Simulation summary

compound  space group  system  theory  volume [Å³/atom]
Zn3InAlO6  R3m  ε_biax = +0.5% in the (0001) plane  PET-OMat-S (machine-learned potential)  12.0